Calculated properties

* glassy In19Sb49Te32 (at.%): r2SCAN+rVV10 (remark: a learned potential made the glass) vibrational specific heat (harmonic, T = 500 K) 0.202 J/g·K, vibrational specific heat (harmonic, T = 600 K) 0.203 J/g·K